We ran CCSD(T)-corrected RPA+rSE//r2SCAN+rVV10 on AlCl₃/α-quartz SiO₂(0001), geminal silanol density 9.7 nm⁻² (coverage 0.70 per nm², intact) (remark: not checked against measurements; counts from the monomer, though the vapour can be largely dimers) and found that its adsorption energy (negative if bound) is -1.55 eV.